DFT results

ruthenium (Ru) (space group P6_3/mmc, #194), substitutional silver by r2SCAN → Bader charge of Ag -0.11 e, magnetic moment of Ag 0.0 μB, relaxation volume 3.0 Å³, shortest Ag-Ru distance 2.69 Å
ferroelectric orthorhombic hafnium oxide, nitrogen on the oxygen site, charge 0, spin 1/2, on the O site with 3 Hf at a mean 2.10 Å, about C1 symmetry, nucleus: O with 3 Hf at 2.03 to 2.14 Å, 2.81 Å from the atom with the most spin by r2SCAN on HSE06 geometries (remark: the electron may be partly the host's own; in a test radical the isotropic part was over 25% off the all-electron value) → isotropic ¹⁷O hyperfine coupling a -10.4 MHz, axial ¹⁷O hyperfine coupling b (A∥ = a + 2b) -4.31 MHz
V2B3 (space group Cmcm, #63), (111) top surface, current in that plane and perpendicular to [10-1], single crystal with fully diffuse surfaces by r2SCAN + a Boltzmann size-effect model (remark: not checked against measurements; its bulk resistivity comes from a calculation that missed its lab check) → thin-film resistivity at 295 K (5 nm thick) 28.7 μΩ cm, thin-film resistivity at 295 K (10 nm thick) 22.8 μΩ cm, thin-film resistivity at 295 K (20 nm thick) 19.6 μΩ cm
β-Si3N4(0001) with 6.0 NH2 and 6.0 NH per nm², after replacing 6.0 NH2 per nm² by F, 1.50 nm² cell by RPBE//r2SCAN+rVV10 → shift of the vacuum level from the unmodified surface (against the potential deep in the slab) 1.97 eV